Task: estimate the a search for surface states (r2SCAN) result for LaP<sub>3</sub>O<sub>9</sub> (C222<sub>1</sub>).
Answer: computed reach of empty surface states into the gap 0.59 eV, computed reach of filled surface states into the gap 0.54 eV and computed part of the gap that surface states fill 1.13 eV

Q: What does evGW0 give for Li4Ge2Si3O12 (R-3c)?
A: The computed band gap is 7.92 eV.

Task: estimate the r2SCAN result for Y<sub>4</sub>AsS<sub>3</sub> (I4/mmm).
Answer: elongation of the equilibrium shape 1, flatness of the equilibrium shape 1.02, mean surface energy of the equilibrium shape 0.694 J/m², formation energy of a 5 nm particle -2.030 eV per atom and sphericity of the equilibrium shape 0.81

Q: What does r2SCAN give for Na in an interstitial position (Na<sub>i</sub>) in Ge<sub>3</sub>Si<sub>13</sub> (P1) (remark: may include the filling of a band)?
A: The binding energy of one added Na atom is -1.73 eV and the voltage for one added Na atom is -1.73 V.

Task: estimate the r2SCAN result for MgZn<sub>2</sub>Se<sub>3</sub> (magnesium zinc selenide) (Cc).
Answer: electronic permittivity by r2SCAN 5.56

Task: estimate the r2SCAN result for Cs<sub>2</sub>CaBr<sub>4</sub> (cesium calcium bromide) (I4/mmm).
Answer: density 3.57 g/cm³, energy above competing phases 2 meV/atom and cohesive energy 3.45 eV/atom

Q: What does r2SCAN give for L10 CoPt(2 0 1)?
A: The surface energy is 2.04 J/m².

Q: What does r2SCAN give for Fe<sub>5</sub>Al<sub>6</sub> intermetallic (I4/mmm)?
A: The shear modulus is 100 GPa and the Young's modulus is 236 GPa.